Computed values

Within LDA, a (1 1 0) slab of GaInSSe (Pmn21) (11.8 Å film) (remark: doubtful: the cells may differ in a second way, such as a distortion that only some of them made, so their differences needn't come from the stated change) is found to have a CBM depth below vacuum of 4.19 eV. A (0 1 0) slab of Ge5S2SeTe2 (Cm) (4.0 Å film) was studied in HSE06, where its CBM depth below vacuum equals 3.94 eV. Within HISS, a (1 0 0) slab of FrK2NbO4 (I-42m) (6.5 Å film) is found to have a CBM depth below vacuum of 1.49 eV. The (100) surface of Sn2Ge3SeTe4 (Imm2) (8.4 Å film) was studied in LDA, where its CBM depth below vacuum equals 4.27 eV. Within LDA, a (11-20) slab of BaBi2Li4 (R-3m) (12.1 Å film) is found to have a CBM depth below vacuum of 3.01 eV. A (0 1 0) slab of FFrO2Se (P21/m) (13.2 Å film) was studied in sX-LDA, where its CBM depth below vacuum equals 2.75 eV. A sheet of VCl3 (C2/m) (2 layers) was studied in r²SCAN+D3(BJ) (remark: doubtful: this method may have relaxed the cell to another structure than the given one), where its CBM depth below vacuum equals 6.08 eV. Within rVV10, a sheet of NpI3 (Cmcm) (3 layers) is found to have a CBM depth below vacuum of 4.57 eV. Within HSE06, the (100) surface of Pb2SeTe (Pmmn) (13.3 Å film) is found to have a CBM depth below vacuum of 3.74 eV. Within MVS, a (11-20) slab of CN2O2Y2 (P-3m1) (3.7 Å film) is found to have a CBM depth below vacuum of 1.13 eV. A sheet of PtSSe (P-3m1) (2 layers) was studied in HSE06+D3(BJ) (remark: doubtful: this k-mesh is coarse for a metal), where its CBM depth below vacuum equals 5.29 eV. Within LDA, a (1 1 0) slab of Al2PSb (Pmc21) (10.6 Å film) is found to have a CBM depth below vacuum of 4.06 eV.